Simulation summary

Compound	System	Method	Remark	log10 of the reactive sticking coefficient at 300 °C, neglecting site blocking by the layer
reaction MoH2(EtCp)2* → MoH2(EtCp)* + (EtCp)* on Mo(110) precovered with 9.1 H per nm²	supercell area of 1.75 nm²	harmonic transition-state theory on rev-vdW-DF2	this method missed its lab check on clean surfaces' barriers; only an estimate, as no saddle converged; may be too fast, as any rise to the separated fragments isn't counted	0.0
the reaction (CH3)2NNH2* → N(CH3)2* + NH2* on Ru(0001) precovered with 2.9 PF3 per nm²	1.02 nm² cell	harmonic transition-state theory on RPBE//rev-vdW-DF2	any barrier to entering the layer is left out; may be too fast, as any rise to the separated fragments isn't counted	-4.1